Q: What does HSE06 hybrid DFT give for CaY6Se8 [Fm-3m]?
A: The formation energy per atom is -2.09 eV per atom.

Q: What does SevenNet-l3i5 (machine-learned potential) give for C substituting for O (4-fold site) in MgCu2O3 [Pmmn] (1 in 24)?
A: The energy of substitution is 4.84 eV.

Q: What does r2SCAN meta-GGA give for Al₃In₃P₂As₃Sb [Pmm2, no. 25]?
A: The volume per atom is 25.6 Å^3/atom.

Q: What does HSE12 give for Pt_Al (q = 0) in ScPt₆Al [P4/mmm, no. 123] (32-atom supercell)?
A: The near-Fermi-level density of states (DOS, window half-width ≈ 0.4 eV) is 0.560 states/eV per atom.

Task: estimate the r2SCAN+SOC result for Ga_Ti (q = 0) in Ti₂Ga₅ [P4/mbm, no. 127] (42-atom supercell).
Answer: near-Fermi-level density of states (DOS, window half-width ≈ 0.4 eV) 0.476 states/eV per atom

Task: estimate the r2SCAN meta-GGA result for the La₃Al₃Si (010) surface [Imm2, no. 44] (11.0 Å thick film).
Answer: avg. NN distance rNN 2.800 angstrom, distance between the top and bottom atomic planes of the slab 9.011 angstrom and minimum distance between any two atoms 2.471 angstrom

Q: What does PET-OMat-S (machine-learned potential) give for the MnPt₂Zn₈ (010) surface [Immm, no. 71] (3.5 Å thick film) (remark: not the ground state)?
A: The γ_surf is 0.82 J/m2.

Q: What does r2SCAN meta-GGA give for ZrFeNiPd₃ [R3m, no. 160]?
A: The magnetic moment per atom is 0.61 Bohr magnetons per atom.